First-principles data

crystal & space group & system & theory & calculated electronic band gap [eV] \\
\hline
Zn4TiZr5 & P4/mmm & (110) face, 4.6 Å slab & HSE12 & 0.00 \\